{"compound": "TiNbAlB6", "space_group": "P-6m2", "system": "spin-orbit: if heavy", "method": "r2SCAN meta-GGA", "r2SCAN resistivity of a square wire of width 8 nm at 300 K, including any spin-orbit correction [uOhm cm]": 26.4}